{"compound": "α-cristobalite SiO₂(101) surface with 4.9 single silanol groups per nm²", "system": "surface O atom (bonded to Si, and to Mg of the adsorbate; accepting an H bond from O; 0.4 Å below the adsorbate-free surface's top heavy atom) beside the adsorbed product of the step O-H* + MgCp2 → O-Mg(C5H5)* + CpH, at a coverage of 0.61/nm²", "method": "HSE06 ΔSCF on r²SCAN+rVV10 geometries", "remark": "its lab check passed, but had no case like this; the product may have lower forms", "O 1s BE (vs. E_vac of the adsorbate-free surface, one-point calibration to experiment) [eV]": 536.10, "O 1s CLS relative to the substrate component [eV]": -1.85}
{"compound": "hydroxylated (1̄11) face of monoclinic-phase HfO₂ bearing 2.3 terminal and 2.3 bridging OH groups per square nanometer", "system": "O atom (in C5MoO5; bonded to C; O-C 1.14 Å; one of 2 alike) of the adsorbed product of the step Mo(CO)6 → Mo(CO)5* + CO, at a coverage of 0.76/nm²", "method": "r²SCAN ΔSCF on r²SCAN+rVV10 geometries", "remark": "its lab check passed, but had no case like this; the product may have lower forms", "O 1s BE (vs. E_vac of the adsorbate-free surface, one-point calibration to experiment) [eV]": 538.64, "O 1s CLS relative to the substrate component [eV]": 3.44, "initial-state component of the O 1s binding energy shift with respect to the substrate line [eV]": 2.78, "final-state relaxation term in BE(O 1s) − BE(substrate O 1s) [eV]": 0.66}
{"compound": "bare a-Al₂O₃", "system": "surface O atom (bonded to 2 Al, and to Al of the adsorbate; level with the adsorbate-free surface's top heavy atom) beside intact adsorbed AlMe2Cl, at a coverage of 0.90/nm²", "method": "PBEsol ΔSCF on r²SCAN+rVV10 geometries", "remark": "its lab check passed, but had no case like this; one small patch, and a learned potential made the glass; at best metastable, as a reacted form is lower", "O 1s BE (vs. E_vac of the adsorbate-free surface, one-point calibration to experiment) [eV]": 536.93, "O 1s CLS relative to the substrate component [eV]": 0.04}
{"compound": "Ir(111)-(2×2) with 0.25 ML of O in fcc sites", "system": "O atom (bonded to C, and to Ir of the surface) of intact adsorbed acetone, at a coverage of 0.98/nm²", "method": "RPBE ΔSCF on r²SCAN+rVV10 geometries", "binding energy Eb of the oxygen 1s level with respect to the Fermi energy after calibration to one experimental line [eV]": 531.87}
{"compound": "(111) surface of TiN with a full oxygen overlayer where the next nitrogen layer would lie and hydrogen on every third oxygen atom", "system": "surface O atom (bonded to 3 Ti; accepting an H bond from F; 0.1 Å below the adsorbate-free surface's top heavy atom) beside reacted ClF3 (split into Cl (on Ti), 2 × F (on Ti) and HF (with H from the slab, with no bond to the surface)), at a coverage of 1.08/nm²", "method": "RPBE ΔSCF on r²SCAN+rVV10 geometries", "remark": "its lab check passed, but had no case like this; an idealized termination; other products may be lower", "binding energy Eb of the oxygen 1s level with respect to the Fermi energy after calibration to one experimental line [eV]": 530.07}
{"compound": "ZrO₂(1̄11) (monoclinic, hydroxylated, bridging OH at 4.5 nm⁻²)", "system": "surface O atom (bonded to 3 Zr, and to Hf of the adsorbate; 0.9 Å below the adsorbate-free surface's top heavy atom) beside the adsorbed product of the step O-H* + Hf(NMe2)4 → O-Hf(NMe2)3* + HNMe2, at a coverage of 0.75/nm²", "method": "PBEsol ΔSCF on r²SCAN+rVV10 geometries", "remark": "its lab check passed, but had no case like this; the product may have lower forms", "O 1s BE (vs. E_vac of the adsorbate-free surface, one-point calibration to experiment) [eV]": 534.77, "O 1s CLS relative to the substrate component [eV]": -0.06}
{"compound": "O-precovered Ru(0001) (0.25 ML, hcp sites, 2×2)", "system": "surface O atom (bonded to 2 Ru, and to Si of the adsorbate; 0.6 Å above the adsorbate-free surface's top heavy atom) beside reacted SiH2Cl2 (split into ClHSi (on O and Ru), H (on Ru) and Cl (on Ru)), at a coverage of 0.99/nm²", "method": "PBEsol ΔSCF on r²SCAN+rVV10 geometries", "remark": "its lab check passed, but had no case like this; other products may be lower", "binding energy Eb of the oxygen 1s level with respect to the Fermi energy after calibration to one experimental line [eV]": 530.25}
{"compound": "bare, unpassivated (110) NiAl", "system": "O atom (bonded to 2 Al and Ni of the surface) of reacted CO2 (split into O (on Al and Ni) and CO (on Ni)), at a coverage of 1.08/nm²", "method": "PBEsol ΔSCF on r²SCAN+rVV10 geometries", "remark": "its lab check passed, but had no case like this; other products may be lower", "binding energy Eb of the oxygen 1s level with respect to the Fermi energy after calibration to one experimental line [eV]": 529.96}
{"compound": "Si(100)-(2×1) with two H atoms per dimer, one at each end", "system": "O atom (in C3H6O2; bonded to C, and to Si of the surface) of reacted EtCOOH (inserted into a surface Si-Si bond), at a coverage of 0.85/nm²", "method": "HSE06 ΔSCF on r²SCAN+rVV10 geometries", "remark": "other products may be lower", "O 1s BE (vs. E_vac of the adsorbate-free surface, one-point calibration to experiment) [eV]": 536.30}
{"compound": "Mo(110), with half a layer of O in threefold hollows (2×1)", "system": "surface O atom (bonded to 3 Mo, and to Al of the adsorbate; 0.2 Å above the adsorbate-free surface's top heavy atom; one of 2 alike) beside reacted AlEt3 (split into C4H10Al (on O) and C2H5 (on Mo)), coverage 0.89 per nm²", "method": "r²SCAN ΔSCF on r²SCAN+rVV10 geometries", "remark": "its lab check passed, but had no case like this; other products may be lower", "binding energy Eb of the oxygen 1s level with respect to the Fermi energy after calibration to one experimental line [eV]": 530.78}
{"compound": "amorphous InGaZnO4 with 6.9 OH per nm²", "system": "surface O atom (bonded to Zn and Ga, and to Zr of the adsorbate; 0.6 Å below the adsorbate-free surface's top heavy atom) beside reacted Zr(NMe2)4 (turned into C8H25N4Zr (with H from the slab, on Ga and O)), coverage 0.86 per nm²", "method": "r²SCAN ΔSCF on r²SCAN+rVV10 geometries", "remark": "its lab check passed, but had no case like this; one small patch, and a learned potential made the glass; the surface is metastable, as it has a lower form; other products may be lower", "O 1s BE (vs. E_vac of the adsorbate-free surface, one-point calibration to experiment) [eV]": 534.49, "O 1s CLS relative to the substrate component [eV]": -0.06, "initial-state component of the O 1s binding energy shift with respect to the substrate line [eV]": -0.28, "final-state relaxation term in BE(O 1s) − BE(substrate O 1s) [eV]": 0.22}
{"compound": "CoSi₂(111) (bare, Si-Co-Si termination)", "system": "O atom (bonded to H and C, and to Si of the surface) of intact adsorbed EtOH, at a coverage of 0.91/nm²", "method": "RPBE ΔSCF on r²SCAN+rVV10 geometries", "remark": "its lab check passed, but had no case like this", "binding energy Eb of the oxygen 1s level with respect to the Fermi energy after calibration to one experimental line [eV]": 534.10}
{"compound": "bare, unpassivated (110) RuAl", "system": "O atom (bonded to H and C) of intact adsorbed hexafluoroacetylacetone (enol), at a coverage of 1.00/nm²", "method": "r²SCAN ΔSCF on r²SCAN+rVV10 geometries", "remark": "its lab check passed, but had no case like this", "binding energy Eb of the oxygen 1s level with respect to the Fermi energy after calibration to one experimental line [eV]": 532.74}
{"compound": "β-Si3N4(0001) with 6.0 NH2 and 6.0 NH per nm²", "system": "O atom (in C5H7O2, which has no bond to the surface; bonded to C; accepting 3 H bonds from N; one of 2 alike) of reacted acetylacetone (enol) (split into C5H7O2 (with no bond to the surface) and H (on N)), coverage 0.67 per nm²", "method": "r²SCAN ΔSCF on r²SCAN+rVV10 geometries", "remark": "its lab check passed, but had no case like this; other products may be lower", "O 1s BE (vs. E_vac of the adsorbate-free surface, one-point calibration to experiment) [eV]": 534.61}
{"compound": "monoclinic HfO2(010) between W(110) electrodes", "system": "O atom (bonded to 3 Hf at 2.09 to 2.27 Å and 1 W at 2.15 Å; 2.1 Å into the monoclinic HfO2(010) from the electrode's outer plane) in a stack", "method": "PBEsol ΔSCF on r²SCAN geometries", "remark": "atoms' shifts narrowly missed their lab check; one small model of the interface; the oxide's binding energies are probably too high", "binding energy of the oxygen 1s core level from the Fermi energy, calibrated using one experimental line [eV]": 531.45}
{"compound": "bare, unpassivated (101̄0) AlN", "system": "O atom (in C5H7O2; bonded to C, and to Al of the surface; O-C 1.37 Å, O-surface Al 1.75 Å) of reacted acetylacetone (enol) (split into C5H7O2 (on Al and N) and H (on N)), at a coverage of 1.08/nm²", "method": "HSE06 ΔSCF on r²SCAN+rVV10 geometries", "remark": "its lab check passed, but had no case like this; other products may be lower", "O 1s BE (vs. E_vac of the adsorbate-free surface, one-point calibration to experiment) [eV]": 535.83}